Calculations on Co2HfSi2 in I4/mmm (+1.2% biaxial strain in the (001) plane) with PET-OMat-S (machine-learned potential) yield an energy relative to the unstrained cell of 3.914 meV/atom and a mean in-plane stress, positive in tension of 3.860 GPa. With non-SCC DFTB (tight binding), we obtain for SiO2 in P6222 (+1% biaxial strain in the (0001) plane) an energy relative to the unstrained cell of 1.118 meV/atom and a mean in-plane stress, positive in tension of 1.379 GPa. Calculations on CdHgSe2 in P-4m2 (+1% biaxial strain in the (001) plane, other dimensions held) with PET-OMAD-S (machine-learned potential) yield an energy relative to the unstrained cell of 1.849 meV/atom and a mean in-plane stress, positive in tension of 1.016 GPa. With MACE-MPA-0+D3(BJ) (machine-learned potential), we obtain for tetragonal CuAgAl₂Se₄ in I4̄, #82 ((001) in-plane biaxial strain of +1%) an energy relative to the unstrained cell of 0.723 meV/atom and a mean in-plane stress, positive in tension of 0.493 GPa. Calculations on NaVO2 in R-3m (+3% biaxial strain in the (001) plane, other dimensions held) with SevenNet-l3i5+D3(BJ) (machine-learned potential) (remark: not the ground state) yield an energy relative to the unstrained cell of 15.92 meV/atom and a mean in-plane stress, positive in tension of 7.588 GPa. Calculations on orthorhombic ordered Sn₀.₇₅Si₀.₂₅O₂ in Cmmm, #65 (ε_biax = +3% in the (100) plane, all other strains zero) with rigid-ion Morse (force field) yield an energy relative to the unstrained cell of 31.99 meV/atom and a mean in-plane stress, positive in tension of 14.39 GPa. With PBEsol, we obtain for monoclinic TaNbO₅ in Pm, #6 ((001) in-plane biaxial strain of -2%) an energy relative to the unstrained cell of 13.96 meV/atom and a mean in-plane stress, positive in tension of -7.104 GPa. With Tersoff (force field), we obtain for trigonal ordered Ge₀.₆₂₅Si₀.₃₇₅ in P3m1, #156 (-2.4% axial strain along [112̄0] at fixed cross-section) an energy relative to the unstrained cell of 6.466 meV/atom and a uniaxial stress, positive in tension of -4.032 GPa. Calculations on orthorhombic AuCuSn₂ in Imm2, #44 ((100) in-plane biaxial strain of -3%) with PET-MAD-S 1.6 (machine-learned potential) yield an energy relative to the unstrained cell of 15.30 meV/atom and a mean in-plane stress, positive in tension of -4.084 GPa. Calculations on a two-dimensional crystal of MoSSe (in-plane strain: +1.5%, biaxial) with GFN1-xTB (tight binding) yield an energy relative to the unstrained cell of 4.381 meV/atom and a mean in-plane stress, positive in tension of 1.433 N/m. With SevenNet-0 (machine-learned potential), we obtain for tetragonal Cu₂In₂SnSb in P4̄m2, #115 ((001) in-plane biaxial strain of +1.5%) an energy relative to the unstrained cell of 2.391 meV/atom and a mean in-plane stress, positive in tension of 1.085 GPa. With MACE-MPA-0 (machine-learned potential), we obtain for cubic ordered Sn₀.₂₅Si₀.₇₅C in P4̄3m, #215 (under uniaxial strain of -2.4% in the [111] direction) an energy relative to the unstrained cell of 7.455 meV/atom and a uniaxial stress, positive in tension of -8.515 GPa.